DFT results

With r2SCAN+rVV10, we obtain for orthorhombic Sr$_{2}$SnS$_{4}$(010) on trigonal HfSe$_{2}$(0001) a separation work of 0.266 J/m2, a shortest interatomic distance across the interface of 3.19 Å and an interface dipole (ID) of -0.361 eV. Calculations on body-centered cubic Na(110) on B2 SmRh(110), fit 2 with r2SCAN+rVV10 yield a separation work of 1.02 J/m2, a shortest interatomic distance across the interface of 2.86 Å and a work function difference (Na minus SmRh) of -0.548 eV. With r2SCAN+rVV10, we obtain for I41/amd Sn(110) on F-43m BN(110) (remark: this method failed a lab check: work of separation) a separation work of 0.410 J/m2. Calculations on Cmc21 ZrGeTe4(010) on Fm-3m CeO2(110) with r2SCAN+rVV10 yield a separation work of 0.344 J/m2, a shortest interatomic distance across the interface of 3.14 Å and an interface dipole (ID) of 0.370 eV. Calculations on chalcopyrite MgGeP$_{2}$(100) on hexagonal K$_{3}$Sb(10$\bar{1}$0), fit 2 with r2SCAN+rVV10 yield a separation work of 0.898 J/m2, a shortest interatomic distance across the interface of 2.65 Å and an interface dipole (ID) of 2.64 eV. With r2SCAN+rVV10, we obtain for In(101) on TaN(11−20) (ε-TaN structure) an ideal work of separation (W$_{sep}$) of 1.12 J/m2, a work of adhesion (capped at twice the metal surface energy) of 1.03 J/m2, a Young contact angle θ$_{Y}$ of 0 deg and an interfacial separation of 2.30 Å. Calculations on rhombohedral MoS$_{2}$(0001) on rhombohedral MgCN$_{2}$(01$\bar{1}$2) with r2SCAN+rVV10 yield a separation work of 0.329 J/m2, a shortest interatomic distance across the interface of 3.05 Å and an interface dipole (ID) of 0.145 eV. Calculations on body-centered cubic Li(110) on cubic TiRu(110) with r2SCAN+rVV10 yield a separation work of 2.16 J/m2, a shortest interatomic distance across the interface of 2.69 Å and a work function difference (Li minus TiRu) of -1.41 eV. Calculations on cubic ZrC(100) on high-temperature BaGeO$_{3}$(001) with r2SCAN+rVV10 (remark: this method failed a lab check: work of separation) yield a separation work of 0.784 J/m2. With r2SCAN+rVV10, we obtain for grossite CaAl$_{4}$O$_{7}$(100) on high-temperature hexagonal BaAl$_{2}$O$_{4}$(0001) a separation work of 1.97 J/m2, a shortest interatomic distance across the interface of 1.74 Å and an interface dipole (ID) of -0.0533 eV. With r2SCAN+rVV10, we obtain for cubic TiN(100) on cubic Sc$_{2}$O$_{3}$(100) (remark: this method failed a lab check: work of separation) a separation work of 1.21 J/m2. Calculations on rhombohedral AgScO$_{2}$(01$\bar{1}$2) on trigonal MgI$_{2}$(01$\bar{1}$1), fit 3 with r2SCAN+rVV10 yield a separation work of 0.492 J/m2, a shortest interatomic distance across the interface of 1.97 Å and an interface dipole (ID) of -0.819 eV.